DFT results

| compound | space group | theory | volume per atom [A^3/atom] |
|---|---|---|---|
| orthorhombic Y₂BaS₄ | Cmcm, no. 63 | r2SCAN+rVV10 | 25.6 |
| Pb2U3Se8 | C2/m | r2SCAN+rVV10 | 32.0 |